Calculated properties

compound; case; functional; remark; ¹¹⁵In NQCC (C_Q) [MHz]
amorphous InGaZnO4 of low density (4.75 g/cm³); "In atom (bonded to 6 O; 2.65 Å from the defect) at interstitial H (charge +1; as a hydroxyl; nearest metals Zn at 2.6 Å, In at 2.6 Å, In at 2.7 Å, Ga at 3.3 Å and Ga at 3.6 Å)"; LAK on r2SCAN geometries; "such values missed their lab check, which had only other elements; a learned potential made the glass; includes a lasting rearrangement of the glass"; -147